{"compound": "KCo2Se2", "space_group": "I4/mmm", "method": "PBEsol+SOC", "net magnetic moment μ [μB per atom]": 0.3}
{"compound": "RuNiCu2", "space_group": "R3m", "system": "(11-20) surface, 6.4 Å film", "method": "HSE06", "remark": "doubtful: the cells may be in different spin or electronic states, so their differences needn't come from the stated change", "net magnetic moment μ [μB per atom]": 0.5}
{"compound": "ordered Mn2Ga0.5Al2.5", "space_group": "C2/m", "system": "(1 0 0) face, 11.8 Å thick layer", "method": "r²SCAN+rVV10", "net magnetic moment μ [μB per atom]": 1.3}
{"compound": "TiRuCoGe", "space_group": "F-43m", "system": "(110) surface, 8.4 Å film", "method": "HSE06", "net magnetic moment μ [μB per atom]": 0.3}
{"compound": "Sc2FeAl4Ge2", "space_group": "I4/mmm", "system": "(1 0 0) face, 8.0 Å thick layer", "method": "PBEsol", "net magnetic moment μ [μB per atom]": 0.1}
{"compound": "VGaO3", "space_group": "Cmcm", "system": "(1 1 0) face, 9.0 Å thick layer", "method": "PBEsol", "remark": "not the ground state", "net magnetic moment μ [μB per atom]": 0.3}
{"compound": "VBiO3", "space_group": "Pnma", "system": "(1 0 0) face, 5.6 Å thick layer", "method": "r2SCAN", "net magnetic moment μ [μB per atom]": 0.2}
{"compound": "CuNb2O6", "space_group": "P-1", "system": "(1 0 0) face, 7.3 Å thick layer", "method": "HLE16", "remark": "not the ground state", "net magnetic moment μ [μB per atom]": 0.1}
{"compound": "YMn2Ga4", "space_group": "I4/mmm", "system": "(1 0 1) face, 12.1 Å thick layer", "method": "PBEsol", "net magnetic moment μ [μB per atom]": 0.7}
{"compound": "MnCo4Ni4", "space_group": "I4/mmm", "system": "(1 0 0) face, 11.1 Å thick layer", "method": "HSE12", "net magnetic moment μ [μB per atom]": 1.7}
{"compound": "VSnPtS6", "space_group": "Cm", "system": "sheet, 1 layer", "method": "HSE06+D3(BJ)", "net magnetic moment μ [μB per atom]": 0.1}
{"compound": "CoPtNi5", "space_group": "R3m", "method": "PBEsol", "net magnetic moment μ [μB per atom]": 0.7}
{"compound": "Fe4ZnGa", "space_group": "C2/m", "system": "(1 0 0) face, 7.0 Å thick layer", "method": "PBEsol", "remark": "doubtful: the cells may differ in a second way, such as a distortion that only some of them made, so their differences needn't come from the stated change", "net magnetic moment μ [μB per atom]": 0.4}
{"compound": "V2Fe3Al", "system": "(101) film, film thickness ~11 Å, {310}-oriented with respect to the parent cubic axes, Cu in place of the outermost Fe", "method": "r2SCAN", "remark": "doubtful: the cell isn't fully relaxed", "net magnetic moment μ [μB per atom]": 0.0}
{"compound": "MoFePtNi", "space_group": "I-4m2", "system": "(1 0 0) face, 3.6 Å thick layer", "method": "r2SCAN", "remark": "doubtful", "net magnetic moment μ [μB per atom]": 0.7}
{"compound": "Rb2MnHgCl6", "space_group": "R-3", "method": "PBEsol", "remark": "not the ground state", "net magnetic moment μ [μB per atom]": 0.5}
{"compound": "Co3Zn", "space_group": "P4/mmm", "method": "LDA", "net magnetic moment μ [μB per atom]": 1.1}
{"compound": "Ti6V2FePt3N3", "space_group": "C2/m", "method": "HSE06", "net magnetic moment μ [μB per atom]": 0.4}
{"compound": "FePtO3", "space_group": "Cmmm", "method": "r2SCAN", "net magnetic moment μ [μB per atom]": 0.6}
{"compound": "YTiGe", "space_group": "I4/mmm", "system": "(1 0 0) face, 6.0 Å thick layer", "method": "r2SCAN", "net magnetic moment μ [μB per atom]": 0.5}
{"compound": "SrCo2Ga2", "system": "(100) film, ~10 Å thick", "method": "PBEsol", "net magnetic moment μ [μB per atom]": 0.1}
{"compound": "FePd6Zn5", "space_group": "C2/m", "system": "(1 0 0) face, 6.5 Å thick layer", "method": "r2SCAN", "net magnetic moment μ [μB per atom]": 0.3}
{"compound": "FeCo2Ni", "space_group": "R3m", "system": "(11-20) face, 4.9 Å thick layer", "method": "BLYP", "net magnetic moment μ [μB per atom]": 1.7}
{"compound": "Heusler TiFe2Si", "system": "(1 1 0) face, 4.0 Å thick layer", "method": "BEEF-vdW", "remark": "doubtful", "net magnetic moment μ [μB per atom]": 0.4}
{"compound": "MnSnSe4", "space_group": "P2/m", "system": "sheet, N = 3 layers", "method": "rVV10", "net magnetic moment μ [μB per atom]": 0.5}
{"compound": "Ti3VN4", "space_group": "Pm-3m", "method": "r2SCAN", "net magnetic moment μ [μB per atom]": 0.2}
{"compound": "MnNi4Ge", "space_group": "C2/m", "method": "HSE06", "net magnetic moment μ [μB per atom]": 1.0}
{"compound": "GdCu", "system": "(110) film, ~12 Å thick", "method": "r2SCAN", "net magnetic moment μ [μB per atom]": 3.8}
{"compound": "CoNiGe", "space_group": "Pmc21", "system": "(110) surface, 10.0 Å film", "method": "PBEsol", "net magnetic moment μ [μB per atom]": 0.2}
{"compound": "BaCo2N2", "system": "(101) film, ≈8-Å-thick layer with the outermost Co substituted by Cu, indices in the ordered crystal's lattice basis", "method": "r2SCAN", "remark": "doubtful", "net magnetic moment μ [μB per atom]": 0.1}
{"compound": "CoNi2Zn", "space_group": "I4/mmm", "system": "(100) surface, 5.3 Å film", "method": "LDA", "net magnetic moment μ [μB per atom]": 0.6}
{"compound": "Ce2O2S", "space_group": "P-3m1", "method": "PBEsol", "remark": "doubtful: the smearing may have much effect on the result", "net magnetic moment μ [μB per atom]": 0.4}